1. a-InGaZnO (In:Ga:Zn = 5:1:6), Zn atom (bonded to 4 O at 1.94 to 2.12 Å), defect-free, quenched sample 4: DFT (r2SCAN) (remark: such values missed their lab check; a learned potential made the glass) ⁶⁷Zn quadrupolar coupling constant C_Q 25.8 MHz, asymmetry parameter η of the electric field gradient tensor 0.85
2. InGaZnO4 in the amorphous phase, Zn atom (bonded to 4 O at 1.93 to 2.05 Å), defect-free, quenched sample 8: DFT (r2SCAN) (remark: such values missed their lab check; a learned potential made the glass) ⁶⁷Zn quadrupolar coupling constant C_Q -23.1 MHz, asymmetry parameter η of the electric field gradient tensor 0.70
3. a-InGaZnO (In:Ga:Zn = 3:2:1), Zn atom (bonded to 5 O at 2.01 to 2.18 Å), defect-free, quenched sample 2: HSE06 on r²SCAN geometries (remark: such values missed their lab check; a learned potential made the glass) ⁶⁷Zn quadrupolar coupling constant C_Q 17.5 MHz
4. a-InGaZnO (In:Ga:Zn = 1:3:6), Zn atom (bonded to 4 O; 3.34 Å from the defect) at an O vacancy holding one H (charge +1; as H on metal; the missing O was bonded to 1 In, 2 Ga and 1 Zn; nearest metals Ga at 1.8 Å, Zn at 1.9 Å, In at 2.6 Å, Ga at 2.9 Å and Ga at 3.3 Å): LAK on r²SCAN geometries (remark: such values missed their lab check; a learned potential made the glass; includes a lasting rearrangement of the glass) ⁶⁷Zn quadrupolar coupling constant C_Q 35.7 MHz
5. a-In-Zn-O (cation ratio In:Zn = 1:1), Zn atom (bonded to 4 O at 1.87 to 2.19 Å), defect-free, quenched sample 1: r²SCAN with semicore states (remark: such values missed their lab check; a learned potential made the glass) ⁶⁷Zn quadrupolar coupling constant C_Q -34.6 MHz
6. a-InGaZnO (In:Ga:Zn = 4:2:3), Zn atom (with a share of the trapped electrons; neighbours O at 1.98, 2.04 and 2.06 Å; nearest metal In at 2.61 Å; 3.67 Å from the defect) at an O vacancy holding one H (charge -1; as H on metal; the missing O was bonded to 3 In and 1 Zn; nearest metals In at 2.2 Å, In at 2.2 Å, Zn at 2.3 Å, In at 2.3 Å and Ga at 3.2 Å): HSE06 on r²SCAN geometries (remark: such values missed their lab check; a learned potential made the glass; it may ionize in a larger cell; metals trap two of the electrons, and in HSE06 such forms are almost never as stable as charge +1) ⁶⁷Zn quadrupolar coupling constant C_Q 14.7 MHz, asymmetry parameter η of the electric field gradient tensor 0.56
7. amorphous Ga-Zn oxide (Ga:Zn = 1:2), Zn atom (bonded to 4 O; 3.04 Å from the defect) at an O vacancy holding one H (charge +1; as H on metal; the missing O was bonded to 1 Ga and 3 Zn; nearest metals Ga at 1.8 Å, Zn at 1.9 Å, Zn at 2.4 Å, Zn at 3.0 Å and Zn at 3.2 Å): LAK on r²SCAN geometries (remark: such values missed their lab check; a learned potential made the glass) ⁶⁷Zn quadrupolar coupling constant C_Q -27.0 MHz
8. a-InGaZnO (In:Ga:Zn = 4:1:1), Zn atom (bonded to 5 O; 3.63 Å from the defect) at an O vacancy holding one H (charge -1; as H on metal; the missing O was bonded to 3 In and 1 Zn; nearest metals Ga at 1.7 Å, In at 1.7 Å, In at 2.5 Å, In at 2.9 Å and Zn at 3.2 Å): HSE06 on r²SCAN geometries (remark: such values missed their lab check; a learned potential made the glass; metals trap two of the electrons, and in HSE06 such forms are almost never as stable as charge +1; the sign means little, as η is near 1) ⁶⁷Zn quadrupolar coupling constant C_Q -17.2 MHz
9. a-InGaZnO (In:Ga:Zn = 1:1:2), Zn atom (bonded to 4 O; 3.40 Å from the defect) at an O vacancy (charge +2; the missing O was bonded to 2 In and 1 Ga; nearest metals In at 2.2 Å, Ga at 2.5 Å, In at 2.5 Å, Zn at 3.4 Å and In at 3.9 Å): LAK on r²SCAN geometries (remark: such values missed their lab check; a learned potential made the glass; includes a lasting rearrangement of the glass) ⁶⁷Zn quadrupolar coupling constant C_Q 19.9 MHz
10. a-InGaZnO (In:Ga:Zn = 1:3:2), Zn atom (bonded to 4 O; 2.86 Å from the defect) at an O vacancy holding two H (charge +2; as one H on metal and a hydroxyl; the missing O was bonded to 2 Ga and 1 Zn; nearest metals Ga at 1.9 Å, Ga at 2.0 Å, Zn at 2.9 Å, Ga at 3.3 Å and Ga at 3.3 Å): DFT (r2SCAN) (remark: such values missed their lab check; a learned potential made the glass) ⁶⁷Zn quadrupolar coupling constant C_Q 34.0 MHz, asymmetry parameter η of the electric field gradient tensor 0.63
11. a-In-Zn-O (cation ratio In:Zn = 1:3), Zn atom (bonded to 5 O at 2.01 to 2.15 Å), defect-free, quenched sample 1: HSE06 on r²SCAN geometries (remark: such values missed their lab check; a learned potential made the glass) ⁶⁷Zn quadrupolar coupling constant C_Q 10.7 MHz
12. amorphous In-Zn oxide (In:Zn = 1:5), Zn atom (bonded to 4 O; 3.37 Å from the defect) at interstitial H (charge -1; as H on metal; nearest metals Zn at 1.6 Å, In at 2.1 Å, Zn at 2.6 Å, Zn at 3.2 Å and Zn at 3.2 Å): DFT (r2SCAN) (remark: such values missed their lab check; a learned potential made the glass; usually not the lowest form at this charge) ⁶⁷Zn quadrupolar coupling constant C_Q -16.4 MHz, asymmetry parameter η of the electric field gradient tensor 0.59
13. a-Ga-Zn-O (cation ratio Ga:Zn = 1:5), Zn atom (bonded to 5 O; 3.35 Å from the defect) at an O vacancy holding one H (charge -1; as H on metal; the missing O was bonded to 1 Ga and 2 Zn; nearest metals Zn at 1.8 Å, Zn at 2.1 Å, Zn at 2.7 Å, Zn at 2.7 Å and Ga at 2.9 Å): LAK on r²SCAN geometries (remark: such values missed their lab check; a learned potential made the glass; metals trap two of the electrons, and in HSE06 such forms are almost never as stable as charge +1) ⁶⁷Zn quadrupolar coupling constant C_Q 22.0 MHz
14. amorphous Ga-Zn oxide (Ga:Zn = 2:1), Zn atom (bonded to 4 O at 1.89 to 1.99 Å), defect-free, quenched sample 1: HSE06 on r²SCAN geometries (remark: such values missed their lab check; a learned potential made the glass) ⁶⁷Zn quadrupolar coupling constant C_Q 25.6 MHz
15. a-In-Zn-O (cation ratio In:Zn = 1:2), Zn atom (bonded to 5 O; 2.98 Å from the defect) at interstitial H (charge +1; as a hydroxyl; nearest metals Zn at 2.5 Å, Zn at 2.6 Å, In at 2.6 Å, In at 2.6 Å and Zn at 2.8 Å): DFT (r2SCAN) (remark: such values missed their lab check; a learned potential made the glass) ⁶⁷Zn quadrupolar coupling constant C_Q -15.9 MHz, asymmetry parameter η of the electric field gradient tensor 0.33
16. a-InGaZnO (In:Ga:Zn = 5:1:3), Zn atom (bonded to 3 O and 1 H; to 4 O without the defect; 1.77 Å from the defect) at an O vacancy holding one H (charge +1; as H on metal; the missing O was bonded to 1 Ga and 2 Zn; nearest metals Ga at 1.9 Å, Zn at 2.0 Å, Zn at 2.3 Å, In at 3.0 Å and Ga at 3.4 Å): HSE06 on r²SCAN geometries (remark: such values missed their lab check; a learned potential made the glass; the sign means little, as η is near 1) ⁶⁷Zn quadrupolar coupling constant C_Q 18.6 MHz
17. a-InGaZnO (In:Ga:Zn = 1:1:4), Zn atom (neighbours O at 1.91, 2.03 and 2.13 Å; H at 1.63 Å; nearest metal Zn at 2.93 Å; 1.63 Å from the defect) at interstitial H (charge -1; as H on metal; nearest metals Zn at 1.6 Å, Zn at 2.0 Å, Zn at 2.5 Å, Zn at 2.7 Å and Zn at 3.1 Å): HSE06 on r²SCAN geometries (remark: such values missed their lab check; a learned potential made the glass; usually not the lowest form at this charge) ⁶⁷Zn quadrupolar coupling constant C_Q -27.7 MHz, asymmetry parameter η of the electric field gradient tensor 0.28
18. a-InGaZnO (In:Ga:Zn = 2:1:1), Zn atom (bonded to 4 O; 2.56 Å from the defect) at interstitial H (charge -1; as a hydroxyl; nearest metals Ga at 2.3 Å, Ga at 2.4 Å, Zn at 2.6 Å, Zn at 2.6 Å and Zn at 2.6 Å): LAK on r²SCAN geometries (remark: such values missed their lab check; a learned potential made the glass; it may ionize in a larger cell; metals trap two of the electrons, and in HSE06 such forms are almost never as stable as charge +1; the sign means little, as η is near 1) ⁶⁷Zn quadrupolar coupling constant C_Q 17.6 MHz